DFT results

formula, symmetry, case, method, remark, result
TaLiO₂, "P6₃/mmc, hexagonal", (0001) face, "HSE06, as a correction to r²SCAN", -, electron affinity χ calculated with HSE06 -1.50 eV; ionisation energy (IE) of the most stable crystal face calculated with HSE06 1.22 eV
Sb₈Se₃, "R-3m, rhombohedral", -, r²SCAN+D4, -, mass density 6.21 g/cm^3; energy relative to competing phases 22 meV atom⁻¹; density of states at the Fermi energy 0.06 per eV per atom
Al₇Ag₈CaTe₁₆, "I-4, tetragonal", -, HSEsol, -, formation enthalpy -0.47 eV per atom
BiIn₂Te, "P4/mmm, tetragonal", -, r²SCAN+rVV10, 80% if the elements aren't told apart, fractional area of the dominant set of symmetry-equivalent faces on the Wulff polyhedron 55 %
WTa₃Mg₂N₆, "P6₃/mcm, hexagonal", -, r²SCAN, -, mass density 11.73 g/cm^3; energy relative to competing phases 135 meV atom⁻¹; atomisation energy per atom 6.48 eV per atom; density of states at the Fermi energy 0.18 per eV per atom
TiPrN₂, "Pmmn, orthorhombic", (001) face, r²SCAN, "on (001), N next to Pr, H to N and Pr", activation barrier Ea for NH₃(ads) dissociation calculated with the r2SCAN functional 0.31 eV; r2SCAN TS energy for NH₃ dissociation relative to the gas-phase molecule and clean surface -0.479 eV
LiTlHPO3, C2, -, r²SCAN+rVV10, -, net spin moment 0.00 Bohr magnetons per atom
AlOsNb₆, "Pm-3, cubic", (100) face, r²SCAN, -, "r2SCAN E_ads(H₂O, molecular) -1.00 eV"
Sn₈Ti₁₅GeO₄₈, "C2, monoclinic", -, r²SCANh, -, formation enthalpy -2.75 eV per atom
AlKTe₂, "I4/mcm, tetragonal", neutral Va_{Al} defect, r²SCAN+rVV10, -, vacancy-induced change in total magnetic moment 1 μ_B
Ti₃N, "R-3c, rhombohedral", "(11-23) face, slab: large", RPBE, -, Cl adsorption energy (RPBE) -2.88 eV; OH adsorption energy (RPBE) -2.69 eV; relative adsorption energy Ead(Cl) − Ead(OH) at the RPBE level -0.189 eV
GaYS₃, "Cmcm, orthorhombic", (010) face, r²SCAN+rVV10, -, ionization potential 6.96 eV
Bi₈Ni₇FeY₈, "F-43m, cubic", (210) face, r²SCAN, -, surface energy σ 1.22 J m⁻²
Sc₃BiO₆, "R-3, rhombohedral", -, r²SCAN, -, mean atomic volume 13.2 Å³ per atom
Ni₁₅Mn₄Zr, "P4/mmm, tetragonal", -, r²SCAN, -, mean atomic volume 11.5 Å³ per atom
Ba2Bi, I4/mmm, -, GGA-PBEsol, -, shear modulus μ 14 GPa; Young modulus 36 GPa
Ni₇Y₃B₂, "P6₃/mmc, hexagonal", -, r²SCAN, -, bulk modulus 147 GPa
Ta₃Ti₂B₆, "Amm2, orthorhombic", (001) face, r²SCAN, -, surface energy σ 3.38 J m⁻²
Na₄P₂S₆, "C2/m, monoclinic", -, r²SCAN, -, net spin moment 0.00 Bohr magnetons per atom
ScAg2Cd, Fm-3m, (111) surface, r²SCAN, -, WF 4.24 eV
W₇Nb, "P4/mmm, tetragonal", (100) face, r²SCAN, -, "r2SCAN E_ads(H₂O, molecular) -0.85 eV"
antiperovskite Ti3InC, Pm-3m, -, r²SCAN, -, bulk modulus 157 GPa
CuHoGe, "P6₃mc, hexagonal", (10-12) face, RPBE, -, H adsorption energy (RPBE) -0.90 eV; S adsorption energy (RPBE) -2.82 eV; hydrogen adsorption energy minus sulfur adsorption energy calculated with the RPBE functional 1.91 eV
BiYCaSe₄, "Pnma, orthorhombic", -, r²SCAN+rVV10, -, calculated band gap 1.91 eV